{"formula": "LuScSi2O7", "sg": "C2", "case": "+1.6% isotropic strain within the (010) plane", "xc": "MACE-MPA-0 (machine-learned potential)", "energy relative to the unstrained structure [meV per atom]": 5.109, "mean biaxial stress (tension positive) [GPa]": 4.153}
{"formula": "PtNiSi2", "sg": "Pmn2_1", "case": "-3.6% isotropic strain within the (010) plane", "xc": "PET-OMAD-S (machine-learned potential)", "energy relative to the unstrained structure [meV per atom]": 24.07, "mean biaxial stress (tension positive) [GPa]": -8.584}
{"formula": "KAgTe", "sg": "P4/nmm", "case": "+1% [100] uniaxial strain", "xc": "PET-MAD-S 1.6+D3(BJ) (machine-learned potential)", "energy relative to the unstrained structure [meV per atom]": 0.363, "longitudinal stress in uniaxial tension (+) or compression (−) [GPa]": 0.405}
{"formula": "In2GaAs3", "sg": "I-4m2", "case": "+1.5% isotropic strain within the (001) plane", "xc": "PET-OMAD-S (machine-learned potential)", "energy relative to the unstrained structure [meV per atom]": 2.534, "mean biaxial stress (tension positive) [GPa]": 0.995}
{"formula": "NiWMo2", "sg": "Cmm2", "case": "+0.8% [100] uniaxial strain", "xc": "PET-OMAD-S (machine-learned potential)", "energy relative to the unstrained structure [meV per atom]": 0.632, "longitudinal stress in uniaxial tension (+) or compression (−) [GPa]": 1.787}
{"formula": "In3AlP2Sb2", "sg": "R3m", "case": "-0.5% uniaxial strain along [11-20]", "xc": "PBE", "energy relative to the unstrained structure [meV per atom]": 0.070, "longitudinal stress in uniaxial tension (+) or compression (−) [GPa]": -0.228}
{"formula": "Ru2GeSi", "sg": "P2_1", "case": "+4.5% [100] uniaxial strain", "xc": "PBEsol", "energy relative to the unstrained structure [meV per atom]": 12.80, "longitudinal stress in uniaxial tension (+) or compression (−) [GPa]": 6.441}
{"formula": "double perovskite Ca3WO6", "case": "+0.8% isotropic strain within the (001) plane", "xc": "PBE", "energy relative to the unstrained structure [meV per atom]": 1.105, "mean biaxial stress (tension positive) [GPa]": 1.918}
{"formula": "WO3", "sg": "P4/nmm", "case": "(100) biaxial strain, ε_∥ = -1.5%, ε_⊥ = 0", "xc": "MACE-MPA-0 (machine-learned potential)", "energy relative to the unstrained structure [meV per atom]": 7.918, "mean biaxial stress (tension positive) [GPa]": -6.164}
{"formula": "HT-clinoenstatite MgSiO3", "case": "+1% [100] uniaxial strain", "xc": "PET-OMAD-S (machine-learned potential)", "energy relative to the unstrained structure [meV per atom]": 0.425, "longitudinal stress in uniaxial tension (+) or compression (−) [GPa]": 1.234}
{"formula": "Ag2AlInTe4", "sg": "I-4", "case": "+0.8% isotropic strain within the (001) plane", "xc": "PET-MAD-S 1.6 (machine-learned potential)", "energy relative to the unstrained structure [meV per atom]": 0.511, "mean biaxial stress (tension positive) [GPa]": 0.318}
{"formula": "Ni9Ga3C", "sg": "P4/mmm", "case": "-0.75% biaxial strain in the (001) plane", "xc": "PBE", "energy relative to the unstrained structure [meV per atom]": 0.916, "mean biaxial stress (tension positive) [GPa]": -1.673}
{"formula": "thiospinel CuIr2S4", "sg": "Fd-3m", "case": "-4.5% biaxial strain in the (001) plane, other dimensions held", "xc": "PET-OMAD-S (machine-learned potential)", "energy relative to the unstrained structure [meV per atom]": 65.31, "mean biaxial stress (tension positive) [GPa]": -15.80}
{"formula": "EuPd2Sn2", "sg": "P4/nmm", "case": "-1.5% isotropic strain within the (100) plane", "xc": "PET-OMat-S (machine-learned potential)", "energy relative to the unstrained structure [meV per atom]": 3.233, "mean biaxial stress (tension positive) [GPa]": -1.509}
{"formula": "Hf4Sn2SiGeO16", "sg": "P-4m2", "case": "-1% [100] uniaxial strain", "xc": "PET-OMAD-S (machine-learned potential)", "remark": "doubtful: the cells may differ in a second way, such as a distortion that only some of them made, so their differences needn't come from the stated change", "energy relative to the unstrained structure [meV per atom]": 0.211, "longitudinal stress in uniaxial tension (+) or compression (−) [GPa]": -1.923}
{"formula": "Nb2SiC", "sg": "P4/mmm", "case": "-2% isotropic strain within the (001) plane", "xc": "MACE-MPA-0 (machine-learned potential)", "energy relative to the unstrained structure [meV per atom]": 19.99, "mean biaxial stress (tension positive) [GPa]": -12.18}